{"formula": "Be2Sn2AsP3", "sg": "C2, monoclinic", "xc": "G0W0 with spin-orbit coupling", "theoretical band gap [eV]": 1.63}
{"formula": "tantalum sulfide TaS5", "sg": "P21/m, monoclinic", "xc": "r²SCAN+rVV10", "exfoliation energy [meV/Å²]": 18.0, "exfoliation energy without the dispersion term [meV/Å²]": 4.28}
{"formula": "strontium gallium iridium oxide Sr2GaIrO6", "sg": "C2/m, monoclinic", "xc": "r²SCAN", "remark": "the magnetic order is undecided", "largest atomic moment [μB]": 0.81, "magnetisation [T]": 0.20, "size of the spin polarisation at Fermi level [%]": 100, "lead of parallel spins over the best other order [meV per magnetic atom]": 0.0}
{"formula": "NaLi2Sb", "sg": "Fm-3m", "case": "(331) surface", "xc": "r²SCAN+rVV10", "surface energy [J/m2]": 0.63}
{"formula": "copper mercury fluoride CuHgF4", "sg": "I4/mcm, tetragonal", "xc": "r²SCAN", "energy of formation [eV/atom]": -1.73}
{"formula": "molybdenum nitride Mo4N3", "sg": "Imm2, orthorhombic", "xc": "r²SCAN", "energy of formation [eV/atom]": -0.25}
{"formula": "intermetallic ScAgSn2", "sg": "P4/mmm, tetragonal", "xc": "r²SCAN", "density [g/cm³]": 7.50, "energy above competing phases [meV/atom]": 55, "cohesive energy [eV/atom]": 3.67, "states at Fermi level [per eV per atom]": 0.44}
{"formula": "Ra5V3O12F", "sg": "P63/m, hexagonal", "xc": "r²SCAN+rVV10", "volume [Å³/atom]": 18.7}